Computed values

Q: What does HSE06 ΔSCF on r²SCAN+rVV10 geometries give for a surface As atom (bonded to H, As and 2 Ga; 0.4 Å below the surface's top heavy atom; one of 4 alike) of GaAs(100)-(2×2), ending in As dimers with one H each (remark: its lab check passed, but had no case like this; its calibration, in a metal, may not carry over)?
A: The core-level As 3d5/2 binding energy (from the vacuum level, calibrated to one measured line) is 46.35 eV.